Cd5Hg3Te8 (space group P-4) by SCAN (remark: doubtful: it includes the strain energy of another functional's geometry) -> ΔEf -0.36 eV/atom
Li2In4Bi2Se3S (space group C2) by r2SCAN -> V/N 29.4 Å^3/atom
Sr4OCl6 (space group P63mc), point defect V(Cl)^× (4-fold site), supercell size: 44 atoms by r2SCAN -> total magnetic moment per cell 1 μ_B, maximum atom-resolved spin moment 0.025 μ_B
MgPt9Al2 (space group P4/mmm), point defect V(Pt)^× (site 1 of 4), 48-atom supercell, referenced to the pure elements by HSE06 (remark: doubtful: it includes the strain energy of another functional's geometry) -> energy of formation 2.18 eV
Ra2LaOsO6 (space group Fm-3m) by r2SCAN (remark: not the ground state) -> maximum atom-resolved spin moment 1.622 μ_B
GaSiTe4 (space group I-4), I substituting for Te, 1 in 20 by optB88-vdW (remark: doubtful: it includes the strain energy of another functional's geometry) -> substitution energy E_sub -0.77 eV
Mg2Cd2S3Se (space group Cm), (010)-oriented surface, 8.2-Å-thick slab by PBEsol -> surface formation energy 0.45 J m⁻²
BaTiO3 (space group C2/m) by r2SCAN -> ΔEf -3.29 eV/atom; vs experiment: BaTiO3 (P4mm): formation enthalpy -1659.8 kJ/mol (298 K)
MgZn2O3 (space group C2221), (110)-oriented surface, 8.6-Å-thick slab by rigid-ion Morse (force field) -> surface formation energy 1.98 J m⁻²
Au3Ag3Ga (space group P63/m), (10-11)-oriented surface, 7.6-Å-thick slab by MS-B86bl -> electron work function 4.48 eV
ScSb3Se4Te2 (space group Pm) by LDA -> me* 0.26 m_0
TaCrMo4C4 (space group P2/m) by WC -> total magnetic moment per atom 0.12 Bohr magnetons per atom